{"formula": "Nd2TiVO6", "sg": "C2/m, monoclinic", "xc": "DFT-r2SCAN", "volume [Å³/atom]": 12.0}